Computed values

RPBE gives the Cu-on-Al substitutional defect at a CsCl-type RuAl Σ5 (310)[001] symmetric tilt CSL boundary (1.18 solute atoms/nm²) (remark: not checked against measurements) a segregation energy at the most favourable site relative to the corresponding bulk RuAl site, negative if bound of -0.87 eV.